Simulation summary

When an adlayer of CO on Si-terminated Mo3Si(110) (1.35 nm² cell) is calculated with RPBE//rev-vdW-DF2 (remark: not checked against measurements), the average adsorption energy per adsorbate at a coverage of 0.7 nm⁻² (negative if bound) is -1.29 eV, the average adsorption energy per adsorbate at a coverage of 3.0 nm⁻² (negative if bound) is -1.27 eV, the average adsorption energy per adsorbate at a coverage of 5.9 nm⁻² (negative if bound) is -1.23 eV and the average adsorption energy per adsorbate at a coverage of 11.8 nm⁻² (negative if bound) is -0.59 eV. We ran RPBE//rev-vdW-DF2 on an adlayer of PF3 on Rh(111) (1.01 nm² cell) (remark: a forced packing, past saturation) and found that its average adsorption energy per adsorbate at a coverage of 7.0 nm⁻² (negative if bound) is 0.07 eV. We ran optB88-vdW//rev-vdW-DF2 on an adlayer of cod on Si-terminated IrSi(011) (axes b < a < c) (1.57 nm² cell, cod: 1,5-cyclooctadiene) (remark: not checked against measurements; a forced packing, past saturation) and found that its average adsorption energy per adsorbate at a coverage of 4.4 nm⁻² (negative if bound) is -0.04 eV. When the PF₃ adsorbate layer on the mixed Mo–Si termination of tetragonal MoSi₂(110) (in-plane cell area 1.25 nm²) is calculated with rev-vdW-DF2 (remark: not checked against measurements), the average adsorption energy per adsorbate at a coverage of 5.6 nm⁻² (negative if bound) is -1.79 eV. When an adlayer of dmbd on Ru(10-11) (1.59 nm² cell, dmbd: 2,3-dimethylbutadiene) is calculated with RPBE//rev-vdW-DF2 (remark: not checked against measurements), the average adsorption energy per adsorbate at a coverage of 0.6 nm⁻² (negative if bound) is -1.06 eV, the average adsorption energy per adsorbate at a coverage of 1.3 nm⁻² (negative if bound) is -0.78 eV, the average adsorption energy per adsorbate at a coverage of 1.9 nm⁻² (negative if bound) is -0.78 eV, the average adsorption energy per adsorbate at a coverage of 2.5 nm⁻² (negative if bound) is -0.64 eV, the average adsorption energy per adsorbate at a coverage of 3.2 nm⁻² (negative if bound) is 0.03 eV and the average adsorption energy per adsorbate at a coverage of 3.8 nm⁻² (negative if bound) is 0.51 eV. We ran r2SCAN+rVV10//rev-vdW-DF2 on an adlayer of CO on Mo(321) (1.11 nm² cell) (remark: the surface itself rearranges; at best metastable in rev-vdW-DF2; a forced packing, past saturation; lies above a mixture of thinner and denser layers in rev-vdW-DF2) and found that its average adsorption energy per adsorbate at a coverage of 18.9 nm⁻² (negative if bound) is -1.24 eV. We ran optB88-vdW//rev-vdW-DF2 on CO-covered Ni/Si-terminated NiSi(111) (in-plane cell area 1.16 nm²) (remark: not checked against measurements; the surface itself rearranges; at best metastable in rev-vdW-DF2; a forced packing, past saturation) and found that its average adsorption energy per adsorbate at a coverage of 12.1 nm⁻² (negative if bound) is -0.55 eV. We ran r2SCAN+rVV10//rev-vdW-DF2 on an adlayer of CO on the Al termination of RuAl(100) (in-plane cell area 1.07 nm²) (remark: not checked against measurements) and found that its average adsorption energy per adsorbate at a coverage of 0.9 nm⁻² (negative if bound) is -0.86 eV, its average adsorption energy per adsorbate at a coverage of 5.6 nm⁻² (negative if bound) is -0.88 eV, its average adsorption energy per adsorbate at a coverage of 7.4 nm⁻² (negative if bound) is -0.89 eV, its average adsorption energy per adsorbate at a coverage of 11.2 nm⁻² (negative if bound) is -0.87 eV, its average adsorption energy per adsorbate at a coverage of 13.0 nm⁻² (negative if bound) is -0.77 eV and its average adsorption energy per adsorbate at a coverage of 14.9 nm⁻² (negative if bound) is -0.64 eV. We ran r2SCAN+rVV10//rev-vdW-DF2 on an adlayer of cod on Al-terminated θ-CuAl2(001) (1.46 nm² cell, cod: 1,5-cyclooctadiene) (remark: not checked against measurements; lies above a mixture of thinner and denser layers in rev-vdW-DF2) and found that its average adsorption energy per adsorbate at a coverage of 1.4 nm⁻² (negative if bound) is -1.56 eV and its average adsorption energy per adsorbate at a coverage of 2.1 nm⁻² (negative if bound) is -1.57 eV. When an adlayer of CH3 on Ir(111) (1.03 nm² cell) is calculated with RPBE//rev-vdW-DF2, the average adsorption energy per adsorbate at a coverage of 10.7 nm⁻² (negative if bound) is -0.98 eV. We ran rev-vdW-DF2 on the CO(ads) layer on TiSi₂(131) (C54 phase, Si/Ti-term., a < b < c) (in-plane cell area 1.11 nm²) (remark: not checked against measurements) and found that its average adsorption energy per adsorbate at a coverage of 0.9 nm⁻² (negative if bound) is -1.86 eV, its average adsorption energy per adsorbate at a coverage of 3.6 nm⁻² (negative if bound) is -1.52 eV, its average adsorption energy per adsorbate at a coverage of 5.4 nm⁻² (negative if bound) is -1.38 eV, its average adsorption energy per adsorbate at a coverage of 7.2 nm⁻² (negative if bound) is -1.34 eV, its average adsorption energy per adsorbate at a coverage of 9.0 nm⁻² (negative if bound) is -1.25 eV and its average adsorption energy per adsorbate at a coverage of 10.9 nm⁻² (negative if bound) is -1.12 eV. We ran RPBE//rev-vdW-DF2 on an overlayer of PF₃ on Si-terminated MnP-type RhSi(011) (axes b < a < c) (in-plane cell area 1.58 nm²) (remark: not checked against measurements) and found that its average adsorption energy per adsorbate at a coverage of 0.6 nm⁻² (negative if bound) is -0.59 eV, its average adsorption energy per adsorbate at a coverage of 1.3 nm⁻² (negative if bound) is -0.59 eV, its average adsorption energy per adsorbate at a coverage of 1.9 nm⁻² (negative if bound) is -0.59 eV, its average adsorption energy per adsorbate at a coverage of 2.5 nm⁻² (negative if bound) is -0.59 eV, its average adsorption energy per adsorbate at a coverage of 3.2 nm⁻² (negative if bound) is -0.49 eV and its average adsorption energy per adsorbate at a coverage of 3.8 nm⁻² (negative if bound) is -0.41 eV. We ran r2SCAN+rVV10//rev-vdW-DF2 on an adlayer of AlF on W(110) (1.14 nm² cell) (remark: not checked against measurements) and found that its average adsorption energy per adsorbate at a coverage of 14.1 nm⁻² (negative if bound) is -3.55 eV. When the NH₃ adsorbate layer on the Si termination of ZrSi₂(021) (axis convention c < a < b) (in-plane cell area 0.92 nm²) is calculated with RPBE//rev-vdW-DF2 (remark: not checked against measurements), the average adsorption energy per adsorbate at a coverage of 1.1 nm⁻² (negative if bound) is -0.51 eV, the average adsorption energy per adsorbate at a coverage of 2.2 nm⁻² (negative if bound) is -0.41 eV, the average adsorption energy per adsorbate at a coverage of 3.3 nm⁻² (negative if bound) is -0.29 eV, the average adsorption energy per adsorbate at a coverage of 4.4 nm⁻² (negative if bound) is -0.20 eV, the average adsorption energy per adsorbate at a coverage of 5.5 nm⁻² (negative if bound) is -0.09 eV and the average adsorption energy per adsorbate at a coverage of 6.6 nm⁻² (negative if bound) is 0.00 eV. When an adlayer of NH3 on Pt(111) (1.29 nm² cell) is calculated with optB88-vdW//rev-vdW-DF2 (remark: at best metastable in rev-vdW-DF2), the average adsorption energy per adsorbate at a coverage of 6.2 nm⁻² (negative if bound) is -0.54 eV. When an adlayer of PF3 on Ni(111) (0.85 nm² cell) is calculated with rev-vdW-DF2 (remark: not checked against measurements; at best metastable in rev-vdW-DF2; a forced packing, past saturation), the average adsorption energy per adsorbate at a coverage of 7.1 nm⁻² (negative if bound) is -0.23 eV.